With DFT (r2SCAN), we obtain for a (001) slab of K₂MoO₂S₂ (space group C2/c) (12.3-Å-thick slab) an electron affinity of 3.55 eV.
Calculations on a (110) slab of ordered Si₀.₅Sn₀.₅ (space group I2₁3) (slab thickness 10.1 Å, H-passivated) with DFT (r2SCAN) yield an electron affinity of 4.23 eV.
Calculations on a sheet of ordered GeS₀.₂₅Se₀.₅Te₀.₂₅ (space group Pm) (3-layer stack) with r2SCAN+rVV10 (remark: doubtful) yield an electron affinity of 3.58 eV.
Calculations on a (010) slab of ordered TlCl₀.₆Br₀.₄ (space group C2/m) (6.6-Å-thick slab) with vdW-DF2 yield an electron affinity of 3.30 eV.